Computed values

When an O atom (bonded to 3 Zn at 1.98 to 2.01 Å and 1 In at 2.22 Å; 3.4 Å from the defect's centre; 3.3 Å into the amorphous InGaZn4O7 from the interface) at an O vacancy with added N (charge -1; 0.9 Å into the amorphous InGaZn4O7 from the interface) in a stack of a-HfO₂ on a-InGaZn₄O₇ is calculated with DFT-HSE06 (remark: one small model of the interface), the q_IAO(O) in the ground state is -1.24 e. We ran rev-vdW-DF2 on CH₃O/Rh(211) with 1.7 EtCp nm⁻² preadsorbed (1.78 nm² of surface per periodic cell) (remark: this method missed its lab check on clean surfaces; the clean surface's cell may differ in width) and found that its ΔE_ads relative to the clean surface (positive = weaker adsorption) is 0.01 eV. We ran HSE06 ΔSCF on r2SCAN geometries on an In atom (neighbours O at 2.10, 2.11, 2.16, 2.20, 2.40 and 2.48 Å; nearest metal Ga at 2.86 Å) in a-InGaZnO (In:Ga:Zn = 1:1:4) (melt-quench model no. 6, without defects) (remark: not checked against measurements; a learned potential made the glass) and found that its ΔBE(In 3d) relative to the In mean in the defect-free film is -0.21 eV. When the band of the Zn-O stretch of O bonded to Hf and Zn (mixed with the bend of OH bonded to Hf and Si; the lower in wavenumber of 2 such; one mode per cell) at the reacting site after the step Hf-O-H* + ZnEt2 → Hf-O-ZnEt* + C2H6 (earlier: HfCl4 binds at O-H and loses Cl as HCl, then H2O replaces the grafted group's Cl with OH, releasing HCl (three times)) on Q³ α-cristobalite SiO₂(101) surface (4.9 SiOH nm⁻²) (cell covering 1.6 square nanometres) is calculated with r2SCAN+rVV10 (remark: the product may have lower forms; less sure, as it couples to atoms that were held), the contribution of the assigned motion to the band is 19 %.